Computed values

MgIn₅Ga (space group Pbcm)
functional: r2SCAN, from the optical spectrum
Drude plasma energy ħω_p: 5.54 eV

Nd₃Th₄N₇ (space group R3), wavelength: 633, thickness: 10
functional: PBEsol, from the optical spectrum
Drude plasma energy ħω_p: 4.83 eV

Ti8Ta5N15 (space group P-1)
functional: r2SCAN, from the optical spectrum
Drude plasma energy ħω_p: 2.92 eV

Hf₁₆N₁₅ (space group Im3̄m)
functional: r2SCAN, from the optical spectrum
Drude plasma energy ħω_p: 4.84 eV

Al₂WCN₂ (space group R3m)
functional: r2SCAN, from the optical spectrum
Drude plasma energy ħω_p: 3.19 eV

Sr₂FeMoO₆ (space group I4/m)
functional: r2SCAN, from the optical spectrum
Drude plasma energy ħω_p: 2.86 eV

Mg4HgSiB4 (space group P-6m2)
functional: r2SCAN, from the optical spectrum
Drude plasma energy ħω_p: 5.87 eV

Mn3FeGe2 (space group Ibam)
functional: r2SCAN, from the optical spectrum
Drude plasma energy ħω_p: 2.91 eV

SnTaSe₂ (space group P6₃/mmc)
functional: r2SCAN, from the optical spectrum
Drude plasma energy ħω_p: 4.15 eV

Y₂GaSiI₂ (space group P3m1)
functional: r2SCAN, from the optical spectrum
Drude plasma energy ħω_p: 3.29 eV

Y₃N₂F₂ (space group Cmcm)
functional: r2SCAN+D4, from the optical spectrum
Drude plasma energy ħω_p: 2.11 eV

CoGaGe (space group F4̄3m)
functional: r2SCAN, from the optical spectrum
Drude plasma energy ħω_p: 6.74 eV

Bi₇Te (space group R3̄m)
functional: r2SCAN+rVV10, from the optical spectrum
Drude plasma energy ħω_p: 2.69 eV

PtAuAl₄ (space group P4/mmm)
functional: r2SCAN, from the optical spectrum
Drude plasma energy ħω_p: 7.75 eV

PbSb₂ (space group P4/nmm)
functional: r2SCAN+rVV10, from the optical spectrum
Drude plasma energy ħω_p: 6.96 eV

K₁₂WO₆ (space group Im3̄m)
functional: r2SCAN, from the optical spectrum
Drude plasma energy ħω_p: 1.39 eV